[rev-vdW-DF2] CHOH adsorbed on the Ir(111) surface precovered with 7.8 × 10^14 CO/cm², supercell area of 1.03 nm² (remark: the layer rearranges into a higher form than its reference, and a lower one may exist): net charge of the adsorbed species by Bader analysis = 0.15 e, Δφ on adsorption = -0.18 eV, highest harmonic vibrational frequency of the adsorbate = 3285 cm^-1
[rev-vdW-DF2] SiHCH2CHCH2(ads) on the mixed Ni–Si termination of NiSi(010) (unit cell edges b < a < c): net charge of the adsorbed species by Bader analysis = -0.99 e, work-function difference between the surface with and without the adsorbate, one adsorbate per 1.16 nm² = -0.38 eV, highest harmonic vibrational frequency of the adsorbate = 2978 cm^-1